Calculated properties

At the r2SCAN+rVV10 level, triclinic CuC3N3H4Cl [P-1] shows a magnetic moment of 0.00 μB per atom.
According to r2SCAN, V5Si4 [Pnma] (remark: the magnetic order is undecided) has a magnetic moment of 0.16 μB per atom.
According to HSE06, Y3IrO6 [R-3] has a magnetic moment of 0.00 μB per atom.
According to r2SCAN+rVV10, Mg3Ag2 [I4/mmm] has a magnetic moment of 0.00 μB per atom.
According to r2SCAN+U, monoclinic Sc11VW12O48 [P2/m] has a magnetic moment of 0.00 μB per atom.
According to r2SCAN, orthorhombic La4Ge3Sb [Cmmm] has a magnetic moment of 0.00 μB per atom.
At the r2SCAN+rVV10 level, C2O2N2Br2 [P212121] shows a magnetic moment of 0.00 μB per atom.
At the r2SCAN level, orthorhombic Ni3In6Pb [Pmmn] shows a magnetic moment of 0.00 μB per atom.
According to r2SCAN, orthorhombic Mg3Pt3Zn2 [Immm] has a magnetic moment of 0.00 μB per atom.
According to r2SCAN+rVV10, BaTe2S [P-421m] has a magnetic moment of 0.00 μB per atom.
At the r2SCAN level, GdBCO (Gd-123) shows a magnetic moment of 0.00 μB per atom.
At the HSE06+D3 level, orthorhombic BiSbS3 [Pnma] shows a magnetic moment of 0.00 μB per atom.
According to r2SCAN+rVV10, monoclinic Pb3Te2Br2 [C2/m] has a magnetic moment of 0.00 μB per atom.
At the r2SCAN level, tetragonal CaMg4Pd2 [P42/mnm] shows a magnetic moment of 0.00 μB per atom.
According to r2SCAN, orthorhombic K2Cu5Te5 [Cmcm] has a magnetic moment of 0.00 μB per atom.
According to r2SCAN, Zr4ON4 [C2/m] has a magnetic moment of 0.00 μB per atom.